DFT results

## tetragonal Pr₄Na₅Si₄O₁₆F (I4̄)
DFT (r2SCAN) results
n (E ⊥ c): 1.732
refractive index for polarisation parallel to the c-axis: 1.742

## hexagonal Ba₃Sr₄B₃O₉F₅ (P6₃mc)
DFT (r2SCAN) results
n (E ⊥ c): 1.677
refractive index for polarisation parallel to the c-axis: 1.711

## orthorhombic MgCaBaSbP (Cmc2₁)
DFT (r2SCAN) results
refractive index for light polarized along the a axis: 2.858
refractive index for light polarized along the b axis: 2.867
refractive index for polarisation parallel to the c-axis: 2.890

## orthorhombic ordered GeSe₀.₅S₀.₅ (Pmc2₁)
r²SCAN and r²SCAN+rVV10 results
refractive index for light polarized along the a axis: 3.508
refractive index for light polarized along the b axis: 3.385
refractive index for polarisation parallel to the c-axis: 3.421

## orthorhombic Ga₃LaCaO₇ (Cmm2)
DFT (r2SCAN) results
refractive index for light polarized along the a axis: 1.829
refractive index for light polarized along the b axis: 1.877
refractive index for polarisation parallel to the c-axis: 1.869

## monoclinic Zn₂BO₄H (P2₁)
DFT (r2SCAN) results
refractive index n for polarisation along θ = 50° from z, φ = 180° from x: 1.574
refractive index for light polarized along the b axis: 1.682
refractive index n for polarisation along θ = 40° from z, φ = 0° from x: 1.687

## wurtz-stannite AgCd2GaSe4 (Pmn21)
DFT (r2SCAN) results
refractive index for light polarized along the a axis: 2.612
refractive index for light polarized along the b axis: 2.611
refractive index for polarisation parallel to the c-axis: 2.633

## tetragonal BiSr₄NTe (I4mm)
DFT (r2SCAN) results
n (E ⊥ c): 2.722
refractive index for polarisation parallel to the c-axis: 2.613

## trigonal TiBaTeO₆ (P312)
DFT (r2SCAN) results
n (E ⊥ c): 2.004
refractive index for polarisation parallel to the c-axis: 1.753

## Sr2MgBiSb (Cmc21)
DFT (r2SCAN) results
refractive index for light polarized along the a axis: 3.029
refractive index for light polarized along the b axis: 2.966
refractive index for polarisation parallel to the c-axis: 3.000

## tetragonal Al₂HgTe₄ (I4̄)
DFT (r2SCAN) results
n (E ⊥ c): 2.900
refractive index for polarisation parallel to the c-axis: 2.833

## monoclinic NH₄BAsO₄F (Cc)
DFT (r2SCAN) results
refractive index n for polarisation along θ = 13° from z, φ = 0° from x: 1.569
refractive index n for polarisation along θ = 77° from z, φ = 180° from x: 1.592
refractive index for light polarized along the b axis: 1.605

## triclinic FeSi₄As₄ (P1)
DFT (r2SCAN) results
refractive index n for polarisation along θ = 42° from z, φ = −22° from x: 3.913
refractive index n for polarisation along θ = 84° from z, φ = 75° from x: 3.985
refractive index n for polarisation along θ = 48° from z, φ = 170° from x: 4.143

## tetragonal SnAl₂Te (I4̄2d)
r²SCAN and r²SCAN+rVV10 results
n (E ⊥ c): 3.361
refractive index for polarisation parallel to the c-axis: 3.405

## Ag2Mo3Te3O16 (C2)
DFT (r2SCAN) results
refractive index for light polarized along the b axis: 2.136
refractive index n for polarisation along θ = 50° from z, φ = 0° from x: 2.176
refractive index n for polarisation along θ = 40° from z, φ = 180° from x: 2.262

## monoclinic ordered SnSe₀.₂₅S₀.₇₅ (Pm)
DFT (r2SCAN) results
refractive index n for polarisation along θ = 88° from z, φ = 0° from x: 3.495
refractive index n for polarisation along θ = 2° from z, φ = 180° from x: 3.623
refractive index for light polarized along the b axis: 3.753

## orthorhombic BaTeS₂ (Imm2)
DFT (r2SCAN) results
refractive index for light polarized along the a axis: 2.273
refractive index for light polarized along the b axis: 2.572
refractive index for polarisation parallel to the c-axis: 2.324

## tetragonal In₂MgTe₄ (I4̄)
DFT (r2SCAN) results
n (E ⊥ c): 2.734
refractive index for polarisation parallel to the c-axis: 2.765

## orthorhombic NbY₃O₇ (C222₁)
DFT (r2SCAN) results
refractive index for light polarized along the a axis: 2.105
refractive index for light polarized along the b axis: 2.104
refractive index for polarisation parallel to the c-axis: 2.063

## rhombohedral In₂SrAs₂O₇ (R32)
DFT (r2SCAN) results
n (E ⊥ c): 1.798
refractive index for polarisation parallel to the c-axis: 1.700

## orthorhombic NaH₂PO₄·2H₂O (P2₁2₁2₁)
DFT (r2SCAN) results
refractive index for light polarized along the a axis: 1.448
refractive index for light polarized along the b axis: 1.472
refractive index for polarisation parallel to the c-axis: 1.493
experiment: refractive index = 1.4629 (at 589 nm)

## trigonal TiNa₂F₆ (P321)
DFT (r2SCAN) results
n (E ⊥ c): 1.440
refractive index for polarisation parallel to the c-axis: 1.428
experiment: refractive index = 1.419 (hexagonal, at 589 nm, in the basal plane), refractive index = 1.412 (hexagonal, at 589 nm, along c)

## tetragonal Ba₄As₂S (I4̄2d)
r²SCAN and r²SCAN+rVV10 results
n (E ⊥ c): 2.714
refractive index for polarisation parallel to the c-axis: 2.773

## Cu2GaBSe4 (I-4)
DFT (r2SCAN) results
n (E ⊥ c): 2.998
refractive index for polarisation parallel to the c-axis: 3.011

## orthorhombic HoCsSiS₄ (P2₁2₁2₁)
DFT (r2SCAN) results
refractive index for light polarized along the a axis: 2.160
refractive index for light polarized along the b axis: 2.120
refractive index for polarisation parallel to the c-axis: 1.953

## tetragonal ordered CdTe₀.₅S₀.₅ (P4̄m2)
DFT (r2SCAN) results
n (E ⊥ c): 2.587
refractive index for polarisation parallel to the c-axis: 2.573

## SrAg2GeS4 (I222)
DFT (r2SCAN) results
refractive index for light polarized along the a axis: 2.569
refractive index for light polarized along the b axis: 2.499
refractive index for polarisation parallel to the c-axis: 2.324

## orthorhombic InLa₃S₆ (Cmc2₁)
r²SCAN and r²SCAN+rVV10 results
refractive index for light polarized along the a axis: 2.399
refractive index for light polarized along the b axis: 2.381
refractive index for polarisation parallel to the c-axis: 2.460

## trigonal C₆H₁₅BrN₃NaO₃ (P31c)
r²SCAN and r²SCAN+rVV10 results
n (E ⊥ c): 1.650
refractive index for polarisation parallel to the c-axis: 1.618

## tetragonal ordered MgSe₀.₅S₀.₅ (P4̄m2)
DFT (r2SCAN) results
n (E ⊥ c): 2.002
refractive index for polarisation parallel to the c-axis: 2.003

## CIPS (CuInP2S6) (Cc)
DFT (r2SCAN) results
refractive index with the optical electric field parallel to the z axis: 2.165
refractive index for light polarized along the b axis: 2.699
refractive index for light polarized along the a axis: 2.706

## orthorhombic La₃AsO₆ (Cmc2₁)
DFT (r2SCAN) results
refractive index for light polarized along the a axis: 2.022
refractive index for light polarized along the b axis: 2.018
refractive index for polarisation parallel to the c-axis: 1.979